Q: What does PBEsol give for Ba6Pt5O15 (R32)?
A: The enthalpy of formation is -1.68 eV per atom.

Q: What does PBEsol give for Cs4Na4Tl4BiSb3 (R3m)?
A: The enthalpy of formation is -0.29 eV per atom.